{"compound": "Sr2SiS4", "space_group": "P21", "system": "temperature: 600, bands: hse06, carriers: holes, doping: 19", "method": "strained cells' stresses (r2SCAN+rVV10)", "longitudinal elastic constant supplied to AMSET [GPa]": 66}
{"compound": "Sn2Se3", "space_group": "Pnma", "system": "temperature: 300, bands: hse06, carriers: electrons, doping: 19", "method": "strained cells' stresses (r2SCAN+rVV10)", "longitudinal elastic constant supplied to AMSET [GPa]": 48}
{"compound": "AlSe", "space_group": "P63/mmc", "method": "strained cells' stresses (r2SCAN+rVV10)", "longitudinal elastic constant supplied to AMSET [GPa]": 56}
{"compound": "Al4Sb3As", "space_group": "P-43m", "method": "strained cells' stresses (r2SCAN+rVV10)", "longitudinal elastic constant supplied to AMSET [GPa]": 107}
{"compound": "CuLa3GeSe7", "space_group": "P63", "method": "strained cells' stresses (r2SCAN+rVV10)", "longitudinal elastic constant supplied to AMSET [GPa]": 99}
{"compound": "Cu2S", "space_group": "P43212", "system": "temperature: 900, bands: hse06, carriers: electrons, doping: 19", "method": "strained cells' stresses (r2SCAN)", "longitudinal elastic constant supplied to AMSET [GPa]": 146}
{"compound": "CaV2O6", "space_group": "Pbcn", "method": "strained cells' stresses (r2SCAN)", "longitudinal elastic constant supplied to AMSET [GPa]": 182}
{"compound": "α-VBiPbO5", "method": "strained cells' stresses (r2SCAN+rVV10)", "longitudinal elastic constant supplied to AMSET [GPa]": 77}
{"compound": "CuCd2AlTe4", "space_group": "I-42m", "method": "strained cells' stresses (r2SCAN+rVV10)", "longitudinal elastic constant supplied to AMSET [GPa]": 74}
{"compound": "La2GeCl2", "space_group": "P-3m1", "method": "strained cells' stresses (r2SCAN+rVV10)", "longitudinal elastic constant supplied to AMSET [GPa]": 68}
{"compound": "SnSi2Te6", "space_group": "C2/c", "system": "temperature: 600, bands: hse06, carriers: holes, doping: 19", "method": "strained cells' stresses (r2SCAN+rVV10)", "longitudinal elastic constant supplied to AMSET [GPa]": 36}
{"compound": "Al2Ca3P4", "space_group": "C2/c", "method": "strained cells' stresses (r2SCAN+rVV10)", "longitudinal elastic constant supplied to AMSET [GPa]": 118}
{"compound": "schafarzikite-type zinc antimonite", "system": "temperature: 900, carriers: holes, doping: 19", "method": "DFT (r2SCAN)", "longitudinal elastic constant supplied to AMSET [GPa]": 78}
{"compound": "ZnPtO3", "space_group": "R-3", "method": "strained cells' stresses (r2SCAN+rVV10)", "longitudinal elastic constant supplied to AMSET [GPa]": 250}
{"compound": "La2SrO4", "space_group": "Fd-3m", "system": "temperature: 900, carriers: electrons, doping: 19", "method": "DFT (r2SCAN)", "longitudinal elastic constant supplied to AMSET [GPa]": 138}
{"compound": "CdMgGe2P4", "space_group": "I-4", "system": "temperature: 600, carriers: electrons, doping: 19", "method": "strained cells' stresses (r2SCAN+rVV10)", "longitudinal elastic constant supplied to AMSET [GPa]": 124}
{"compound": "GaZnAgS3", "space_group": "C2221", "system": "temperature: 600, bands: hse06, carriers: holes, doping: 19", "method": "strained cells' stresses (r2SCAN)", "longitudinal elastic constant supplied to AMSET [GPa]": 107}
{"compound": "Ga2MgSiN4", "space_group": "Pmn21", "system": "temperature: 300, carriers: electrons, doping: 19", "method": "DFT (r2SCAN)", "longitudinal elastic constant supplied to AMSET [GPa]": 343}
{"compound": "AgZn2GaTe4", "space_group": "I-42m", "method": "strained cells' stresses (r2SCAN+rVV10)", "longitudinal elastic constant supplied to AMSET [GPa]": 79}
{"compound": "CoPSe", "space_group": "Pbca", "system": "temperature: 600, carriers: holes, doping: 19", "method": "strained cells' stresses (r2SCAN+rVV10)", "longitudinal elastic constant supplied to AMSET [GPa]": 299}
{"compound": "ZnCd2Se3", "space_group": "Cmc21", "system": "temperature: 900, bands: hse06, carriers: electrons, doping: 19", "method": "strained cells' stresses (r2SCAN+rVV10)", "longitudinal elastic constant supplied to AMSET [GPa]": 82}
{"compound": "ilmenite sodium metaniobate", "system": "temperature: 300, carriers: holes, doping: 19", "method": "DFT (r2SCAN)", "longitudinal elastic constant supplied to AMSET [GPa]": 145}
{"compound": "Al2MoO6", "space_group": "P42/mnm", "method": "strained cells' stresses (r2SCAN)", "longitudinal elastic constant supplied to AMSET [GPa]": 415}
{"compound": "orthorhombic lanthanum indium oxide", "space_group": "Pnma", "method": "strained cells' stresses (r2SCAN)", "longitudinal elastic constant supplied to AMSET [GPa]": 240}